DFT results

ScAlO3 (space group R3c), Zr substituting for Sc, 25% Zr / DFT (LDA) / total spin magnetic moment of the cell: 1 μ_B / largest single-site spin moment (m_max): 0.584 μ_B
Mg-Pb compound MgPb (space group Pmma), (100) facet, film 16.0 angstroms in thickness / DFT-PBEsol (remark: doubtful: the k-mesh, or the interpolation on it, may be too coarse) / D(E) averaged from about 0.2 eV below to about 0.2 eV above E_F: 0.399 states/eV per atom
SnGeSiN₄ (space group Cc) / DFT-PBEsol / average nearest-neighbor distance around Sn (CN = 4): 1.997 Å
protactinium antimonide (PaSb₂) (space group P4/nmm) / MACE-MPA-0 (machine-learned potential) / E_form: -0.5 eV/atom